SnZnGe₂O₆ (space group R3, #146), ordered, space group R3, 42% unlike pairs | DFT (PBEsol) | mean atomic volume 14 Å^3/atom
La₂Ni₄GaAl₃ (space group P-4m2, #115) | r2SCAN meta-GGA (remark: without LO-TO splitting) | highest Γ-point phonon frequency 324 cm^-1
CsHgAlCl₆ (space group P312, #149) | r2SCAN meta-GGA | Voigt–Reuss–Hill shear modulus 5.77 GPa | Hill-averaged Young's modulus 15.68 GPa | elastic modulus C11 33.57 GPa | elastic modulus C12 21.10 GPa | elastic modulus C13 11.82 GPa
CaIrO3 (space group P6322), +1.5% biaxial strain in the (0001) plane | HISS (remark: doubtful) | strain energy 3.978 meV atom⁻¹
Zr₂Al₃ (space group Fdd2, #43), (001) in-plane biaxial strain of -2% | rVV10 | average DOS within approximately ±0.2 eV of the Fermi level 0.559 states/eV per atom | strain energy 11.35 meV atom⁻¹ | mean biaxial stress (tension positive) -5.088 GPa
LaAuCu₄ (space group F-43m, #216) | r2SCAN meta-GGA | average DOS within approximately ±0.2 eV of the Fermi level 0.493 states/eV per atom | Voigt–Reuss–Hill shear modulus 30.95 GPa | Hill-averaged Young's modulus 85.20 GPa | elastic modulus C11 158.4 GPa | elastic modulus C12 93.04 GPa | elastic modulus C44 29.83 GPa
Mo₂TaS₆ (space group C2/m, #12) | SevenNet-l3i5 (machine-learned potential) (remark: doubtful: it includes the strain energy of another functional's geometry) | formation energy -0.8 eV atom⁻¹
Be₂Cd₃SSe₄ (space group Imm2, #44) | PET-MAD-S 1.6+D3(BJ) (machine-learned potential) | bulk modulus 60 GPa
La₄Ti₃O₁₂ (space group R-3, #148), strained +3.6% in shear between [11-20] and [1-100] | r2SCAN meta-GGA (remark: doubtful) | orientationally averaged effective hole mass (harmonic average) 1.328 mₑ
SbAgSe2 (space group R-3m) | LAK | mean atomic volume 26 Å^3/atom
Na₂MgSnS₄ (space group I-42m, #121) | BLYP+D3 (remark: without LO-TO splitting) | highest Γ-point phonon frequency 372 cm^-1
InGa₄P₂As₃ (space group Imm2, #44) | PET-OMAD-S (machine-learned potential) | mean atomic volume 23 Å^3/atom